DFT results

PBEsol predicts that Mg3Zn4S7 [R3m] has a mean electron effective mass of 0.20 electron masses.

r2SCAN predicts that orthorhombic Al3HfIr3Mg3Zr2 [Imm2] (remark: doubtful) has a mean electron effective mass of 1.26 electron masses.

PBEsol gives monoclinic BaCa4O5 [C2/m] (remark: doubtful) a mean electron effective mass of 0.54 electron masses.

HSE06 gives orthorhombic I2O4Pb3Se [Amm2] a mean electron effective mass of 0.45 electron masses.

PBEsol predicts that tetragonal Cu2NaPSe4 [I-42m] has a mean electron effective mass of 0.14 electron masses.

r2SCAN+rVV10 gives tetragonal BaMgO2 [P4/nmm] a mean electron effective mass of 0.51 electron masses.

r2SCAN gives Al2Se5 [I4/m] a mean electron effective mass of 0.66 electron masses.

r2SCAN predicts that trigonal Li2Nb2Se3Te [P3m1] (remark: doubtful) has a mean electron effective mass of 0.55 electron masses.

LDA predicts that tetragonal BaCu2O4 [I41/a] (remark: doubtful) has a mean electron effective mass of 6.01 electron masses.

PBEsol predicts that tetragonal Ag2AsN4P [I-4] has a mean electron effective mass of 0.29 electron masses.

r2SCAN+D3(BJ) gives orthorhombic magnesium metasilicate (MgSiO3) [Pmma] a mean electron effective mass of 0.43 electron masses.

optB88-vdW gives tetragonal AuCs5O2Se [P4/mmm] (remark: doubtful) a mean electron effective mass of 0.96 electron masses.

r2SCAN predicts that trigonal Ag3KSe2 [P-3m1] has a mean electron effective mass of 0.35 electron masses.

r2SCAN predicts that orthorhombic magnesium orthogermanate (Mg2GeO4) [Fddd] has a mean electron effective mass of 0.35 electron masses.

MS2 gives La4O4BrClI2 [I4mm] a mean electron effective mass of 0.94 electron masses.

MN15-L predicts that CaPtWO6 [P312] (remark: doubtful) has a mean electron effective mass of 3.77 electron masses.

BLYP predicts that tetragonal AlGaPoSe4 [I-4] has a mean electron effective mass of 0.29 electron masses.

PBEsol gives triclinic BaPtS6 [P-1] (remark: doubtful) a mean electron effective mass of 0.65 electron masses.

vdW-DF-C09 gives Ca3NbVO8 [Cm] (remark: doubtful) a mean electron effective mass of 3.38 electron masses.

PBEsol gives tetragonal Ag2O4SiZn [I-42m] a mean electron effective mass of 0.27 electron masses.

HSE06+D3(BJ) predicts that orthorhombic BrIS2Y2 [Pmm2] has a mean electron effective mass of 0.64 electron masses.

r2SCAN predicts that trigonal BaCaO6Os [P3] has a mean electron effective mass of 1.39 electron masses.

HLE17 gives monoclinic Ge4SSeTe2 [Pm] a mean electron effective mass of 0.30 electron masses.

r2SCAN+D3(BJ) gives triclinic Ga2O11Si4 [P-1] a mean electron effective mass of 0.50 electron masses.